When amorphous Ta50N32O18 with one added Ge atom (starting positions at the largest voids, after relaxation, mean over sites) is calculated with PBEsol on r²SCAN geometries (remark: the same calculation in r2SCAN missed its lab check; a learned potential made the glass; single hops understate the barrier to diffusion), the minimum migration energy for one hop is 1.87 eV and the E_sol at the saddle point of the easiest hop, referenced to bulk Ge is 2.44 eV.
We ran HISS on an O vacancy in amorphous In-Sn-Zn oxide (In:Sn:Zn = 1:1:1) (remark: a learned potential made the glass; not checked against measurements; leaves out sites that trap nothing; some of its traps are shallow in r2SCAN, and may ionise in a larger cell) and found that its transition energy E(+2/0), standard deviation over sites is 0.47 eV, its σ of ε(+2/0) over sites, after any downhill hop at each charge is 0.40 eV and its std. dev. over sites of the (+2/0) charge-state transition level, both charges at a fixed site is 0.35 eV.
We ran r²SCAN+rVV10 on the reaction Ge-Se + NH3 → Ge-NH2 + H-Se of one molecule with one Ge-Se bond in a-GeSe (one representative reaction site, 2.4 Å bond, target Ge linked to 2 Se and 2 Ge, leaving-group Se linked to 2 Ge at 94° to that bond) (remark: not checked against measurements; a learned potential made the glass; other bonds change too) and found that its relative energy ΔE of the reactant complex (free gas + empty glass = 0) is 0.28 eV.
When Y substituting for Si in orthorhombic zirconium disilicide (Cmcm) (lowest-energy inequivalent site) is calculated with DFT-r2SCAN, the q_Bader(Y) is 1.16 e, the Y magnetic moment is 0 μ_B, the defect relaxation volume is 17.4 Å3, the shortest Y-Si interatomic distance is 2.84 Å and the shortest Y-Zr interatomic distance is 2.85 Å.
When an added C atom (bonded to 4 W at 1.92 to 2.17 Å; in the electrode's outer plane that the polarization points towards) at C on O's site (in the electrode's outer plane that the polarization points towards) in a stack of orthorhombic Hf0.5Zr0.5O2 between W(001) electrodes with 6.0 more O per nm² is calculated with r²SCAN ΔSCF (remark: atoms' shifts narrowly missed their lab check; one small model of the interface; the stack has a lower, rebuilt form; atoms move off their sites; the oxide's binding energies are probably too high), the C 1s XPS peak position in binding energy (E_F = 0, calibrated to one measured peak) is 282.76 eV.
When SiMe3(NHSiMe3) adsorbed on bare In0.5Ga0.5As(110) (undissociated, 0.51 molecules/nm²) is calculated with ωB97M-V//r²SCAN+rVV10 (remark: the same calculation in r2SCAN+rVV10 missed its lab check; the alloy is an ordered stand-in), the adsorption energy (negative if bound) is -1.13 eV.
When IrF3 adsorbed on Ir(100) is calculated with detailed balance with unit sticking on optB88-vdW//rev-vdW-DF2 (remark: the same calculation in rev-vdW-DF2 missed its lab check on binding energies), the log₁₀ of the desorption rate coefficient in s⁻¹ at 200 °C is -28.6, the log₁₀ of the desorption rate coefficient in s⁻¹ at 300 °C is -20.5 and the log₁₀ of the desorption rate coefficient in s⁻¹ at 400 °C is -14.8.
When an ordered monolayer of the carboxylic acid C12H25NO2 (R-COOH → RCOO* + ½ H2, R = 11-aminoundecyl) on bare Ta(110) (3.72 molecules per nm², 2 per cell) is calculated with rev-vdW-DF2 (remark: this kind of calculation missed its lab check; a carboxylate has bent over, and binds through its carbon too), the film thickness from the topmost atom of the uncoated substrate to the topmost atom of the monolayer, ignoring hydrogen is 11.8 Å.